Calculated properties

With r2SCAN+rVV10, we obtain for TiOS [I4/m] a G of 50 GPa and an elastic modulus of 128 GPa.